Within HSE06+D3(BJ), Mo2ReSSe5 [Cm] is found to have a volume of 18.2 Å³/atom.
Within HSE06 hybrid DFT, ordered InSb0.25P0.75 [Cm] is found to have a calculated smallest direct gap of 0.486 eV.
Within r2SCAN meta-GGA, Rb2LaYTe4 [P2/m] is found to have a volume of 39.5 Å³/atom.
Within PET-OMat-S (machine-learned potential), Re3FeB4 [Pm] is found to have a bulk modulus of 311 GPa.